At the r2SCAN level, H on O's site in HfSiO4 (space group I41/amd) shows a r_min(H–Hf), charge state q = -1 of 1.93 Å and a displacement of H from the lattice site in charge state -1 of 1.07 Å. According to DD-RSH-CAM, interstitial H in ordered Hf₀.₅Zr₀.₅O₂ (space group Cmmm) (remark: this charge state isn't settled) has a r_min(H–Hf), charge state q = -2 of 1.95 Å and a r_min(H–Hf), charge state q = -3 of 2.04 Å.